DFT results

Formula; Space group; Case; Method; Remark; Result
Ir(111) surface with a 1/4 ML (2×2) oxygen overlayer in fcc hollow sites; -; C atom (bonded to 2 F, and to Ir of the surface) of intact adsorbed CF2, surface coverage 0.98 nm⁻²; r2SCAN on r2SCAN+rVV10 geometries; at best metastable, as a reacted form is lower; "Bader charge of C (ground state) 1.29 e; Bader charge of C (with the core hole, counting its charge) 0.51 e; adsorbate's gain of Bader electrons with the core hole (which overstates the charge transfer) 1.17"
the gas-phase dissociative ionization e⁻ + Sn(iPr)(NMe2)2 → Sn(NMe2)2⁺ + iPr + 2 e⁻; -; -; PBE0-D3(BJ)//ωB97X-D3(BJ); not checked against measurements; thermochemical threshold energy at 0 K 7.60 eV
amorphous multicomponent oxide with In, Ga and Zn cations in a mole ratio of 1:3:2; -; "Zn atom (bonded to 4 O; 3.25 Å from the defect) at interstitial H (charge -1; as a hydroxyl; nearest metals Ga at 2.3 Å, Zn at 2.6 Å, Ga at 2.7 Å, Zn at 2.9 Å and Zn at 3.3 Å)"; HSE06 on r2SCAN geometries; "such values missed their lab check; a learned potential made the glass; metals trap two of the electrons, and in HSE06 such forms are almost never as stable as charge +1"; quadrupole coupling C_Q of ⁶⁷Zn 40.7 MHz
Cl-passivated Si(001)-(2×1); -; "reaction GeH4(g) + Cl* → GeH3* + HCl(g) (exchange with a surface group; the two bonds swap partners) at a surface Si atom, slab model with a 2.36 nm² lateral cell"; HSE06-D3(BJ)//r2SCAN+rVV10; not checked against measurements; "adsorption energy before reaction (negative if bound) -0.18 eV; reaction energy (from the separated reactants to the separated products) 0.33 eV; reaction energy (from the separated reactants to the adsorbed products, before desorption) 0.46 eV"
short-circuited Pt(001)/PbTiO₃(001)/Pt(001) capacitor with a tetragonal P4mm film; -; 17 cation planes thick, ending in TiO2, fcc Pt strained to fit the film, abrupt single-domain model, with Zr in place of all the outermost cations at its top interface, polarized away from the top interface; r2SCAN+rVV10; not checked against measurements; "out-of-plane zero-field polarization of the structure in the film's middle 92.9 μC/cm²; electric displacement field in the film's middle 92.9 μC/cm²; out-of-plane strain in the film's middle (relative to the bulk at the same in-plane lattice) 0.2 %; mean out-of-plane polar cation-anion offset in the bulk 0.41 Å"
adsorbate-free CoSi₂(111) cut to expose an intact Si-Co-Si sandwich layer; -; "C atom (in CF2; bonded to 2 F, and to Si and Co of the surface) of reacted CF3 (split into CF2 (on Co and Si) and F (on Si)), surface coverage 0.91 nm⁻²"; RPBE ΔSCF on r2SCAN+rVV10 geometries; "not checked against measurements; other products may be lower"; core-level C 1s binding-energy shift (relative to C bonded to 4 H in gaseous CH4, after adding the adsorbate-free surface's work function) 0.75 eV
anatase-type TiO₂ doped with 1 Ti-site Gd and 1 O-site F per 8 formula units; -; most stable configuration found, cell and ions fully relaxed, Cm symmetry; r2SCAN+rVV10; "not checked against measurements; 4f levels left out"; "share of O in the valence band edge 0.94; share of Ti in the conduction band edge 0.98"
TaSi2; P6222; Ru on Si's site; PBEsol on r2SCAN geometries; not checked against measurements; solution energy (against bulk Ru and bulk Si) 1.64 eV
bare (1̄11) surface of monoclinic HfO₂; -; "surface Hf atom (bonded to 6 O, and to C of the adsorbate; 0.9 Å below the adsorbate-free surface's top heavy atom) beside intact adsorbed ZnEt2, surface coverage 0.76 nm⁻²"; PBEsol ΔSCF on r2SCAN+rVV10 geometries; "its lab check passed, but had no case like this; its calibration, in a metal, may not carry over; less sure for a transition metal in a compound"; core-level Hf 4f7/2 binding energy (from the vacuum level of the adsorbate-free surface, calibrated to one measured line) 21.25 eV
an adlayer of PhEt on Ru(0001); -; 1.02 nm² cell, PhEt: ethylbenzene; rev-vdW-DF2; -; "work function (1.0 per nm²) 4.12 eV; mean Bader charge per adsorbate (1.0 per nm²) -0.36 e; work function (2.0 per nm²) 3.59 eV; mean Bader charge per adsorbate (2.0 per nm²) -0.50 e; work function (2.9 per nm²) 3.42 eV; mean Bader charge per adsorbate (2.9 per nm²) -0.57 e"
Al(CH3CH(CH2)CH3)I2 adsorbed on Al-terminated θ-CuAl2(001); -; -; r2SCAN+rVV10//rev-vdW-DF2; the same calculation in rev-vdW-DF2 missed its lab check on binding energies; "harmonic free energy of adsorption at 10 Pa (200 °C) -0.64 eV; harmonic free energy of adsorption at 10 Pa (300 °C) -0.35 eV; harmonic free energy of adsorption at 10 Pa (400 °C) -0.07 eV"
gas-phase reaction TeMe(CF3) → TeMe + CF3; -; -; a collision-limit estimate on ωB97M-V//PBE0-D3(BJ); "not checked against measurements; spin-orbit coupling is treated only roughly"; "log10 of an upper bound on the high-pressure rate constant in s⁻¹ (200 °C) -6.1; log10 of an upper bound on the high-pressure rate constant in s⁻¹ (300 °C) -1.8; log10 of an upper bound on the high-pressure rate constant in s⁻¹ (400 °C) 1.1"